Q: What does MACE-MPA-0 (machine-learned potential) give for LaAgSb2 in P4/nmm?
A: The formation energy is -0.8 eV per atom.

Q: What does DFT-r2SCAN give for a neutral Mn-on-Co antisite (site 1 of 2) in MnCo3Al4 in P4/mmm (32-atom cell) (remark: doubtful)?
A: The mean outward shift of the defect site's first shell of neighbours is 0.070 Å and the largest shift of a host atom is 0.070 Å.